CoNi3Si4Y2 in P-4m2, No. 115, +1.5% biaxial strain parallel to (100) by r2SCAN → magnetization M 0.08 μB per atom